Computed values

Compound & Case & Theory & Remark & Electron affinity (from the bulk band edge, polarization's positive face) [eV] \\
\hline
free-standing (101) slab of polar orthorhombic (Pca21) HfO₂ with 8 cation layers & c as the polar axis, uptake of 3 H₂O per surface in a 36 Å² cell & one-shot HSE06 on r2SCAN+rVV10 orbitals and geometries & not checked against measurements; it may have no barrier to the lower form; sensitive to the arrangement of H; only metastable; the k-mesh can miss a band edge & -0.53 \\